[PBEsol] Cu₂ZnO₄ (I4₁/amd), zinc-site gallium (GaZn), 1 in every 4 substituted (remark: not the ground state): ΔE_sub = -1.72 eV
[LDA] Zr8N2O (C2/m), (010) surface, 7.6 Å film: density of states within about 0.2 eV of the Fermi energy = 0.820 states/eV per atom
[N12] Ba2MnCrP4O14 (P1): maximum atom-resolved spin moment = 4.475 Bohr magnetons
[rev-vdW-DF2] YPtAg (Cmcm), (010) surface, 19.0 Å film: electron work function = 2.87 eV